Computed values

* titanium at a Σ3 (112)[11̄0] symmetrical tilt grain boundary in face-centered cubic iridium, substitutional (Ir replaced), solute loading 1.38 atoms per nm²: r²SCAN + Landauer transport (remark: this method missed its lab check on pure metals' clean boundaries; the solute hardly binds there; the solute's site lies off the boundary plane; may not be converged) specific resistance added to the clean boundary's 0.083 fΩ m², specific resistance 0.657 fΩ m², mean electron reflection probability 56.7 %, Landauer conductance per area 0.8629 ×10¹⁵ S/m²